SrPtIn(10-10) [No. 189], 13.1-Å-thick slab; r2SCAN (remark: doubtful); near-Fermi-level density of states (DOS, window half-width ≈ 0.2 eV) 0.520 states/eV per atom
MgRuCoSi [F-43m]; HSE06; near-Fermi-level density of states (DOS, window half-width ≈ 0.2 eV) 0.247 states/eV per atom; average Fermi velocity 8.975 10⁵ m/s
Hf2CoSn [P21/m], (010) surface, 7.2 Å film; HSE06; near-Fermi-level density of states (DOS, window half-width ≈ 0.2 eV) 0.446 states/eV per atom
W$_{5}$Mo$_{4}$ [No. 12]; r2SCAN+rVV10+SOC; near-Fermi-level density of states (DOS, window half-width ≈ 0.2 eV) 0.440 states/eV per atom
HfPd$_{2}$Au(110) [No. 123], 12.1-Å-thick slab; TM; near-Fermi-level density of states (DOS, window half-width ≈ 0.2 eV) 0.411 states/eV per atom
CaIrSn3 [I4mm], (100) surface, 9.5 Å film; r2SCAN; near-Fermi-level density of states (DOS, window half-width ≈ 0.2 eV) 0.478 states/eV per atom
Ni$_{3}$AgAl$_{4}$ [No. 123]; LDA; near-Fermi-level density of states (DOS, window half-width ≈ 0.2 eV) 0.327 states/eV per atom
Nb$_{3}$Pd, film, in (010) orientation,, approx. thickness: 9 Å, orientation: {110} (parent cubic basis), substitution: Cr for outermost Nb; r2SCAN (remark: doubtful: the run may have ended in a false, metastable or unconverged electronic or spin state); near-Fermi-level density of states (DOS, window half-width ≈ 0.2 eV) 0.879 states/eV per atom; degree of spin polarisation around E$_{F}$ 29.54 %; largest single-site spin moment (m$_{max}$) 3.828 μ_B